{"compound": "rock-salt titanium(III) nitride", "method": "DFT-r2SCAN", "remark": "without LO-TO splitting", "highest Γ-point phonon frequency [cm-1]": 520}
{"compound": "hexagonal cadmium(II) selenide", "system": "[11-20], [1-100] shear strain component = +2.25%", "method": "bond-order (force field)", "remark": "without LO-TO splitting", "highest Γ-point phonon frequency [cm-1]": 229}